crystal	case	theory	remark	result
reaction Ir(C2H4)2Cp(g) + 5/4 CH3OH(g) → Ir(s) + 9/2 C2H4(g) + 5/4 CO(g)	-	r2SCAN+rVV10//rev-vdW-DF2	this method missed its lab check, putting depositions too far uphill	electronic reaction energy 2.07 eV; reaction free energy with each gas at 1 bar (200 °C) -0.92 eV; reaction free energy with each gas at 1 bar (300 °C) -1.48 eV; reaction free energy with each gas at 1 bar (400 °C) -2.03 eV
a Ga vacancy near the interface of Al2O3 on GaN(0001)	6.1 Å into the GaN from interface 1, the Ga face, (0001), of GaN against Al2O3, at a site bonded to 4 N	DFT-HSE06	one site in one model; a broken-symmetry spin state; this method missed its lab check	effective correlation energy U (charge 0) 0.68 eV
atomic hydrogen adsorbed on the Mo(110) surface at a cyclopentadienyl precoverage of 2.3 nm⁻²	1.75 nm² cell	rev-vdW-DF2	this method missed its lab check on clean surfaces	formation energy (against H2(g)) -0.69 eV
Ni substituting for Si at the metastable form of the coincidence interface of Si-terminated NiSi2(111) with O-terminated α-quartz SiO2(0001)	most stable site, one antisite atom per 0.88 nm², matched at 7:4 surface cells, rotated by 19.1°, SiO2 strained by 2.4% and 2.4%	DFT-r2SCAN	an idealized interface, with no sites tried inside the SiO2; the partner has distorted; the clean interface may be only metastable	shortest Ni-Si distance from the antisite atom 2.36 Å; shortest Ni-Ni distance from the antisite atom 2.43 Å; Bader charge of the Ni antisite atom -0.15 e; Voronoi volume of the Ni antisite atom 12.6 Å³
the reaction Al(CH3)Cl* → Al(CH3)* + Cl* on Al-terminated Al3Ta(110)	-	r2SCAN+rVV10//rev-vdW-DF2	this method puts whole depositions too far uphill	reaction energy (each species adsorbed separately) 0.54 eV
La substituting for Hf paired with an O vacancy at the 180° domain wall on (100) in polar orthorhombic (Pca2₁) Hf0.5Zr0.5O2	with the tetragonal pattern reversed and the polar layers in register, cations ordered in planes that alternate along c, charge +1, defect at (0, 0, 0) and (-0.25, -0.25, 0.25) of the non-polar parent's cell, 3-fold O site, one defect per 51 Å² of wall	LDA on r2SCAN+rVV10 geometries	not checked against measurements; a lower state, in which the wall leaves or distant rows reverse, isn't counted; the wall slides freely from some places; the wall is held partway through a step, so it depends on the defects' spacing; uncorrected for its images' field, which can attract the wall	binding energy to the wall (positive if they attract) 0.966 eV
gaseous GaCl2(OSiH3)⁻	doublet, anion of: dichloro(siloxo)gallium	ωB97X-D3(BJ)	-	shortest Ga-Cl distance (center to ligand) 2.253 Å; longest Ga-Cl distance (center to ligand) 2.265 Å; Ga-O distance 1.854 Å; Cl-Ga-Cl angle 108 degrees; smallest Cl-Ga-O angle 104 degrees; largest Cl-Ga-O angle 107 degrees
amorphous In-Ga oxide (In:Ga = 1:1)	In atom (neighbours O at 2.06, 2.09, 2.11, 2.11 and 2.23 Å; nearest metal Ga at 2.96 Å; 4.76 Å from the defect) at an O vacancy (charge +1; the missing O was bonded to 1 In and 2 Ga; nearest metals Ga at 1.7 Å, In at 1.9 Å, Ga at 2.5 Å, Ga at 3.3 Å and In at 3.4 Å)	LAK on r2SCAN geometries	a learned potential made the glass; this form is never the stable one in HSE06	net s spin on the atom (in its PAW sphere) 0.001 electrons; net p spin on the atom (in its PAW sphere) 0.002 electrons; net d spin on the atom (in its PAW sphere) 0.001 electrons